* Fe2Cs3F9 (P63/mmc, hexagonal): r2SCAN+U formation energy from the elements -2.89 eV atom⁻¹